Calculated properties

| Formula | Space group | Functional | Mean interband ε2 from 800 to 2500 nm |
|---|---|---|---|
| PdPtAu6 | P4/mmm | DFT-r2SCAN | 14 |
| V3WMn2 | P4/mmm | DFT-r2SCAN | 42 |